Computed values

MS-B86bl predicts that Ca2Ag3Au5P4 [Pm, #6] (remark: doubtful: it includes the strain energy of another functional's geometry) has an energy of mixing from CaAg4P2 and CaAu4P2 in the P42/mnm structure of -21.98 meV/atom.